| compound | system | theory | remark | E_a [eV] | reverse activation barrier E_a,r [eV] |
|---|---|---|---|---|---|
| Si(001)-2×1 slab with Ge as its top layer and no other adsorbates | reaction AsH* → As* + H* (decomposition of an adsorbed fragment; the group's H moves to a surface Ge atom that is bonded to its site) bridging neighbouring atoms of two dimers in one row (Ge and Ge), 2.36 nm² cell | RPBE//r²SCAN+rVV10 | r2SCAN+rVV10 missed its lab check on barriers | 1.02 | 0.66 |